* Ba$_{3}$Ga$_{2}$Ge$_{2}$ (Immm), Pb replacing Ga (Pb$_{Ga}$), 1 in 10: r2SCAN cell length a 4.349 Å, cell length b 5.105 Å, lattice constant c 19.95 Å, average distance from the dopant site to its 3 nearest neighbors 2.801 Å, per-atom volume change ΔV/V$_{0}$ 1.323 %